With PBEsol, we obtain for MnBa2P2O8 [#12] (remark: doubtful) a harmonic mean of the directional hole effective masses of 1.861 m₀.

Calculations on Co4Ni [Immm] (-2% biaxial strain in the (100) plane) with EAM (force field) yield an E_strain of 9.062 meV atom⁻¹ and a mean in-plane stress σ_∥ (positive = tensile) of -5.787 GPa.